DFT results

AuInSe2 [I-42m], start: r²SCAN by G0W0@r²SCAN → minimum over k of E_c(k) − E_v(k) in r2SCAN-based G0W0 3.00 eV, energy difference between the lowest direct and fundamental quasiparticle gaps (G₀W₀, r²SCAN starting point) 0.19 eV
Cs2GeSb2 [C2/c], start: r²SCAN by G0W0@r²SCAN → minimum over k of E_c(k) − E_v(k) in r2SCAN-based G0W0 1.54 eV, energy difference between the lowest direct and fundamental quasiparticle gaps (G₀W₀, r²SCAN starting point) 0.17 eV
Al2C2Ca [P-3m1] by G0W0@r²SCAN → minimum over k of E_c(k) − E_v(k) in r2SCAN-based G0W0 2.95 eV, energy difference between the lowest direct and fundamental quasiparticle gaps (G₀W₀, r²SCAN starting point) 1.09 eV
CaO2Tl2 [R-3m], start: r²SCAN by G0W0@r²SCAN → minimum over k of E_c(k) − E_v(k) in r2SCAN-based G0W0 2.72 eV, energy difference between the lowest direct and fundamental quasiparticle gaps (G₀W₀, r²SCAN starting point) 0.01 eV
lithium borocarbide [P63/mmc], start: r²SCAN by G0W0@r²SCAN → minimum over k of E_c(k) − E_v(k) in r2SCAN-based G0W0 2.06 eV, energy difference between the lowest direct and fundamental quasiparticle gaps (G₀W₀, r²SCAN starting point) 0.34 eV
ordered GaSb0.75As0.25 [Pmn21], start: r²SCAN by G0W0@r²SCAN → minimum over k of E_c(k) − E_v(k) in r2SCAN-based G0W0 0.76 eV, energy difference between the lowest direct and fundamental quasiparticle gaps (G₀W₀, r²SCAN starting point) 0.00 eV; vs observed: GaSb0.75As0.25 (alloy, F-43m): band gap 0.68 eV (polycrystal, 300 K, optical)
BeLi4O3 [Cccm] by G0W0@r²SCAN → minimum over k of E_c(k) − E_v(k) in r2SCAN-based G0W0 8.75 eV, energy difference between the lowest direct and fundamental quasiparticle gaps (G₀W₀, r²SCAN starting point) 0.00 eV
Dy3GaO6 [Cmc21] by G0W0@r²SCAN (remark: 4f levels left out) → minimum over k of E_c(k) − E_v(k) in r2SCAN-based G0W0 6.11 eV, energy difference between the lowest direct and fundamental quasiparticle gaps (G₀W₀, r²SCAN starting point) 0.17 eV